First-principles data

Ba₃In₂WO₉ (Immm, orthorhombic) was studied in DFT-HSE06, where its ε_inf equals 4.22, its index of refraction equals 2.05, its refractive index anisotropy (Δn) equals 0.004, its normal-incidence reflectivity from ε∞ equals 0.119 and its αe equals 26.8 Å³ per formula unit.

IrSbS (Pca2₁, orthorhombic) was studied in DFT-r2SCAN (remark: signs depend on the cell's orientation), where its d15 equals -1.8 pC/N, its d24 equals -0.4 pC/N, its d31 equals -0.3 pC/N, its d32 equals 0.0 pC/N and its d33 equals 0.7 pC/N.

Al 2p core electrons in Hf₅Al₃ (P6₃/mcm, hexagonal) (reference: aluminium, in space group 225) was studied in DFT-r2SCAN, where its binding energy EB (EF = 0) equals 70.85 eV, its XPS chemical shift equals -1.85 eV, its initial-state component of the XPS chemical shift equals -2.01 eV and its final-state contribution to the core-level shift equals 0.16 eV.

Within DFT-r2SCAN, K₄P₂S₆·4H₂O (P2₁/c, monoclinic) is found to have a 1D u_rms(K) at 0 K of 0.069 angstrom, a 1D u_rms(H) at 0 K of 0.150 angstrom, a 1D u_rms(P) at 0 K of 0.051 angstrom, a 1D u_rms(O) at 0 K of 0.083 angstrom and a 1D u_rms(S) at 0 K of 0.063 angstrom.

α-ZnCl₂ was studied in r²SCAN and r²SCAN+rVV10, where its maximum Pockels coefficient r_max equals 3.15 pm/V, its largest product of the cubed refractive index and the Pockels coefficient equals 16.1 pm/V and its largest electro-optic n³r normalised to the permittivity along the field equals 2.94 pm/V.

wurtzite ZnS (P63mc) was studied in DFT-r2SCAN, where its specific heat capacity at 300 K equals 0.465 J/(g K).

Free holes in C₂H₄N₈O₂Rb₂ (P2₁/c, monoclinic) was studied in HSE06 + SOC, where its thermopower at 600 K for a doping level of 1e+18 cm⁻³ equals 754 μV/K, its thermopower at 600 K for a doping level of 1e+19 cm⁻³ equals 556 μV/K, its thermopower at 600 K for a doping level of 1e+20 cm⁻³ equals 356 μV/K and its thermopower at 600 K for a doping level of 1e+21 cm⁻³ equals 148 μV/K.

Within r²SCAN + SOC, holes in BaMgSi (Pnma) (remark: The undoped crystal's own electrons and holes change the coefficient by 10 μV/K or more up to 10¹⁸ per cm³ at 300 K, up to 10¹⁹ at 600 K and up to 10²⁰ at 900 K, and the second set's often at heavier doping and lower temperature too. Those values hang on the gap, and on giving electrons and holes the same relaxation time. r2SCAN usually makes a gap too narrow. HSE06 gives these bands a gap of 0.37 eV) is found to have a (PF/τ)_max (300 K) of 18 ×10¹⁰ W/(m K² s), a (PF/τ)_max (600 K) of 38 ×10¹⁰ W/(m K² s) and a (PF/τ)_max (900 K) of 53 ×10¹⁰ W/(m K² s).